DFT results

rev-vdW-DF2 predicts that HCOOH(ads) → CHOH(ads) + O(ads) on Ru(0001) at a CO precoverage of 5.9 nm⁻² (1.02 nm² cell) (remark: this method missed its lab check on clean surfaces' barriers; any barrier to entering the layer is left out) has an energy of the activated complex relative to the reactant in the gas phase of -0.09 eV.

r2SCAN+rVV10//rev-vdW-DF2 gives the decomposition of surface-bound HCHO to surface-bound CH2 and O on Ir(111) with 13.6 coadsorbed F atoms per nm² (1.03 nm² cell) (remark: the same calculation in rev-vdW-DF2 missed its lab check on clean surfaces' barriers; the barrier may be too high, as the path starts above the reactants' lowest state; any barrier to entering the layer is left out) an energy of the activated complex relative to the reactant in the gas phase of -0.38 eV.

rev-vdW-DF2 gives the reaction MoH2Cp2* → MoH2(Cp)* + (Cp)* on Mo(110) precovered with 1.1 (Cp) per nm² (1.75 nm² cell) (remark: this method missed its lab check on clean surfaces' barriers; the barrier may be far too high, as the path may not begin at the reactant's lowest pose) an energy of the activated complex relative to the reactant in the gas phase of -3.83 eV.

optB88-vdW//rev-vdW-DF2 predicts that SiH3OC(CH3)(CHC(CH3)(O))(ads) → SiH2OC(CH3)(CHC(CH3)(O))(ads) + H(ads) on CoSi2(111) (Si-terminated) (remark: the same calculation in rev-vdW-DF2 missed its lab check; the saddle is mainly another motion than the bond's breaking) has an energy of the activated complex relative to the reactant in the gas phase of -0.93 eV.

rev-vdW-DF2 gives the reaction C2H2* → CHC* + H* on Al/Ni-terminated NiAl(110) precovered with 3.2 I per nm² (0.94 nm² cell) (remark: this method missed its lab check on clean surfaces' barriers; the barrier may be too high, as the path starts above the reactants' lowest state; any barrier to entering the layer is left out) an energy of the activated complex relative to the reactant in the gas phase of -0.74 eV.

optB88-vdW//rev-vdW-DF2 predicts that the reaction C2H2* → 2 CH* on Rh(111) precovered with 4.0 I per nm² (1.01 nm² cell) (remark: the same calculation in rev-vdW-DF2 missed its lab check on clean surfaces' barriers; any barrier to entering the layer is left out; only an estimate, as no saddle converged) has an energy of the activated complex relative to the reactant in the gas phase of -1.57 eV.

rev-vdW-DF2 predicts that the reaction HCl* → Cl* + H* on Si-terminated tetragonal MoSi2(112) precovered with 8.1 Cl per nm² (1.24 nm² cell) (remark: this method missed its lab check on clean surfaces' barriers; the layer has a lower arrangement that the search missed; the surface itself rearranges; counts from the reactant's rearranged layer; the top may be too high, as its layer is in a higher form than the reactant's; may include a further rebuilding of the surface) has an energy of the activated complex relative to the reactant in the gas phase of 0.66 eV and a ΔE_TS relative to the clean surface (gas-phase reference for both) of 0.72 eV.

RPBE//rev-vdW-DF2 predicts that the surface reaction Al(iPr-amd)Cl2(ads) → AlCl2(ads) + iPr-amd(ads) on CoAl(110) (Al/Co termination) (iPr-amd: N,N'-diisopropylacetamidinate) has an energy of the activated complex relative to the reactant in the gas phase of 1.06 eV.

RPBE//rev-vdW-DF2 gives the dissociation of adsorbed SiCl2I2 into adsorbed SiClI2 and Cl on the Ni/Si-terminated NiSi(111) surface (remark: a lower path, on which other bonds change too, may exist; only an estimate, as no saddle converged) an energy of the activated complex relative to the reactant in the gas phase of 1.00 eV.

RPBE//rev-vdW-DF2 gives the reaction Cu(acac)2* → Cu(acac)* + acac* on Al-terminated θ-CuAl2(001) precovered with 2.7 CH3CH(CH2)CH3 per nm² (1.83 nm² cell, acac: acetylacetonate) (remark: the surface itself rearranges; the layer rearranges into a higher form than its reference, and a lower one may exist; the search may have missed a lower arrangement of the layer) an energy of the activated complex relative to the reactant in the gas phase of -0.14 eV.

r2SCAN+rVV10//rev-vdW-DF2 gives SiI3N(CH3)2* → SiI2N(CH3)2* + I* on the Si-terminated Mo3Si(110) surface (remark: the same calculation in rev-vdW-DF2 missed its lab check; DFT didn't follow the whole path) an energy of the activated complex relative to the reactant in the gas phase of -1.08 eV.

r2SCAN+rVV10//rev-vdW-DF2 predicts that the reaction TiCl4* → TiCl3* + Cl* on Si-terminated C54-TiSi2(111) precovered with 5.9 Cl per nm² (1.36 nm² cell) (remark: the same calculation in rev-vdW-DF2 missed its lab check on clean surfaces' barriers; the surface itself rearranges) has an energy of the activated complex relative to the reactant in the gas phase of 0.09 eV and a ΔE_TS relative to the clean surface (gas-phase reference for both) of 0.61 eV.

optB88-vdW//rev-vdW-DF2 predicts that SiHF3(a) → SiF3(a) + H(a) on the (110) face of CsCl-prototype RuSi terminated by both Ru and Si (remark: the same calculation in rev-vdW-DF2 missed its lab check; the path may rise further; it probably has a faster way to split; only an estimate, as no saddle converged) has an energy of the activated complex relative to the reactant in the gas phase of -0.22 eV.

optB88-vdW//rev-vdW-DF2 predicts that the decomposition of surface-bound Si2H6 to surface-bound SiH3SiH2 and hydrogen adatom on Cu(111) (remark: the same calculation in rev-vdW-DF2 missed its lab check; it probably has a faster way to split) has an energy of the activated complex relative to the reactant in the gas phase of -0.64 eV.

r2SCAN+rVV10//rev-vdW-DF2 predicts that the dissociation of adsorbed AlH(CH3)F into adsorbed AlH(CH3) and F on the Al/Ir-terminated IrAl(110) surface (remark: the same calculation in rev-vdW-DF2 missed its lab check; the saddle has no imaginary mode on a rigid slab) has an energy of the activated complex relative to the reactant in the gas phase of -2.54 eV.